DFT results

Cs2O(0001)/SrO2(001) junction
functional: r²SCAN+rVV10
work of separation: 0.281 J/m²
shortest distance across: 3.07 Å
interface dipole: -0.297 eV

P6/mmm SrAg5(0001) on Pnma SrZnO2(001)
functional: r²SCAN+rVV10 with HSE06 band edges
remark: this method failed a lab check: a barrier's change between two metals on one substrate
electron barrier: 0.530 eV
hole barrier: 3.33 eV

tetragonal BaTiO3(110)/Mg2Si(110) junction, coincidence cell 3
functional: r²SCAN+rVV10
work of separation: 1.47 J/m²
shortest distance across: 1.77 Å
interface dipole: -0.285 eV

BL CrCl3
functional: r²SCAN+rVV10
remark: this method failed a lab check: normal stiffness
normal stiffness: 48.0 GPa/nm